displacement of 2 H2O from [Pd(C2H7NO)(H2O)2]²⁺(aq) by C2H7NO(aq) to form [Pd(C2H7NO)2]²⁺(aq), ligand, in any protonation state: ethanolamine by LC-ωPBE-D3(BJ)/SMD//B3LYP-D4 with no outer waters (remark: the same calculation in ωB97M-V/SMD missed its lab check; the method's mean absolute error on like measurements is 10.4 log units) → log K for binding at 25 °C 16.1